Crystal; Space group; Theory; Result; observed
TiNb2C3; C2/m, #12; r2SCAN+rVV10, with independent particles; "film extinction coefficient at 248 nm 2.34; film refractive index at 248 nm 2.45"; -
calcium ferrite-type CaAl2O4; Pnma, #62; r2SCAN; "density 3.99 g/cm³; energy relative to competing phases 32 meV/atom; atomization energy per atom 6.24 eV per atom"; CaAl2O4 (monoclinic, P21/c): density = 2.95 g/cm³
Fe13Ge3; Pm-3m, #221; r2SCAN; net magnetic moment μ 2.09 Bohr magnetons per atom; -
Sc4P3S; I4/mmm, #139; r2SCAN; bulk elastic modulus 105 GPa; -